Computed values

abstraction reaction CuCl(g) + SiCl3(g) → Cu(g) + SiCl4(g) by ωB97X-D3(BJ) → Cu–Cl bond distance (reacting bond, first reactant) 2.08 Å, Mayer's bond order for the reacting copper-chlorine bond in the first-listed reactant 0.94, Hirshfeld partial charge on the Cu atom of the first reactant 0.42 e
the gas-phase protolysis CuCl + CH3OH → Cu(CH3O) + HCl by ωB97X-D3(BJ) → Cu–Cl bond distance (reacting bond, first reactant) 2.08 Å, Mayer's bond order for the reacting copper-chlorine bond in the first-listed reactant 0.94, Hirshfeld partial charge on the Cu atom of the first reactant 0.42 e, length of the reacting H–O bond in the second reactant 0.96 Å, MBO(H–O) for the reacting bond in the second reactant 0.98
the product complex of the gas-phase silylation CuCl + Si2Cl6 → Cu(SiCl3) + SiCl4, singlet by ωB97X-D3(BJ) → d(Cu–Cl) for the bond broken by the reaction 3.28 Å, bond order (Mayer) of the Cu–Cl bond broken on going from reactants to products 0.02, scissile Si–Si bond distance 4.58 Å, Si–Si Mayer bond order (breaking bond) 0.00, separation of the copper and silicon atoms between which the reaction forms a bond 2.24 Å, Mayer bond index of the Cu-Si bond that the reaction creates 1.00
gas-phase protolysis CuCl + (CH3)2NNH2 → Cu(CH3N(CH3)NH) + HCl by ωB97X-D3(BJ) → Cu–Cl bond distance (reacting bond, first reactant) 2.08 Å, Mayer's bond order for the reacting copper-chlorine bond in the first-listed reactant 0.94, Hirshfeld partial charge on the Cu atom of the first reactant 0.42 e, length of the reacting H–N bond in the second reactant 1.01 Å, MBO(H–N) for the reacting bond in the second reactant 0.99
gaseous CuCl(PH3)⁺, doublet, cation of: chloro(phosphine)copper by ωB97X-D3(BJ) → distance between the copper and chlorine atoms 2.065 Å, distance between the copper and phosphorus atoms 2.276 Å, θ(Cl–Cu–P) 152 deg
gaseous CuCl(NMe3)⁻, doublet, anion of: chloro(trimethylamine)copper by ωB97X-D3(BJ) (remark: the ion is at best metastable) → distance between the copper and chlorine atoms 2.287 Å, distance between the copper and nitrogen atoms 2.311 Å, θ(Cl–Cu–N) 98 deg
the product complex of the gas-phase ligand exchange CuCl + Al(N(CH3)2)3 → Cu(N(CH3)2) + Al(N(CH3)2)2Cl, singlet by ωB97X-D3(BJ) → d(Cu–Cl) for the bond broken by the reaction 3.45 Å, bond order (Mayer) of the Cu–Cl bond broken on going from reactants to products 0.00, d(Al–N) for the bond broken by the reaction 1.93 Å, bond order (Mayer) of the Al–N bond broken on going from reactants to products 0.64, separation of the copper and nitrogen atoms between which the reaction forms a bond 2.02 Å, Mayer bond index of the Cu-N bond that the reaction creates 0.53
gaseous CuCl(thf), thf: tetrahydrofuran by PBE0-D3(BJ) → r(Cu-Cl) between the central atom and the ligand 2.053 Å, r(Cu-O) between the central atom and the ligand 1.907 Å, q_IAO of the central Cu 0.54 e, net atomic charge of the central copper atom by Bader partitioning 0.55 e
gaseous CuCl(NH3), name: amminechlorocopper by ωB97X-D3(BJ) → distance between the copper and chlorine atoms 2.091 Å, distance between the copper and nitrogen atoms 1.954 Å, θ(Cl–Cu–N) 180 deg
gaseous CuCl(PMe3)⁻, doublet, anion of: chloro(trimethylphosphine)copper by ωB97X-D3(BJ) (remark: the ion is at best metastable) → distance between the copper and chlorine atoms 2.296 Å, distance between the copper and phosphorus atoms 2.258 Å, θ(Cl–Cu–P) 99 deg
transition state of the gas-phase abstraction CuCl + SiCl3 → Cu + SiCl4, on the S = 1/2 spin surface by ωB97X-D3(BJ) → length of the breaking Cu–Cl bond 2.34 Å, Cu-Cl Mayer bond order (breaking bond) 0.44, incipient Si–Cl bond distance 2.25 Å, MBO of the forming Si–Cl bond 0.77